r2SCAN run on Zn4FeSe5 (Cm) finished: average Bader volume of Zn = 14.7 Å^3, average Bader volume of Fe = 14.7 Å^3, average Bader volume of Se = 30.8 Å^3